Simulation summary

| Crystal | Space group | Case | Theory | Remark | Median free path (heat carriers) [nm] | Median speed (heat carriers) [km/s] | Median lifetime (heat carriers) [ps] |
|---|---|---|---|---|---|---|---|
| double perovskite Sr2YRuO6 | - | 300 K | r²SCAN | - | 24 | 3.0 | 7.2 |
| cubic Na8HfSb4 | Fd-3m, no. 227 | 300 K | r²SCAN+rVV10 | - | 32 | 1.7 | 13 |
| cubic ZnMnFe4O8 | F-43m, no. 216 | 300 K | r²SCAN+U | - | 140 | 3.5 | 34 |
| monoclinic VO2 | C2/m, no. 12 | 300 K | r²SCAN+U | - | 43 | 3.9 | 9.3 |
| GeSbP | Pm | at 600 K | r²SCAN+rVV10 | - | 38 | 2.0 | 23 |
| Sn3O4 | P42/mbc | at 300 K | r²SCAN | - | 90 | 2.2 | 32 |
| rhombohedral Co2FeSnO6 | R3, no. 146 | 600 K | r²SCAN+U | - | 35 | 3.7 | 8.7 |
| monoclinic Li2CoGeS4 | Pc, no. 7 | 600 K | r²SCAN | - | 43 | 2.4 | 17 |
| triclinic Cs2Li2GeO4 | P-1, no. 2 | 300 K | r²SCAN | - | 13 | 1.9 | 7.1 |
| Li2WO3(TeO3) | P21/c | at 300 K | r²SCAN | - | 22 | 2.3 | 9.2 |
| Sr4RuO6 | R-3c | at 300 K | r²SCAN | - | 27 | 2.9 | 7.0 |
| hexagonal Sb2Te | P-3m1, no. 164 | 300 K | r²SCAN+rVV10 | Its ground state's k-mesh showed a gap that its calculated bands lack, so these runs had an insulator's smearing and k-points, and their numbers may be far off | 11 | 1.3 | 9.1 |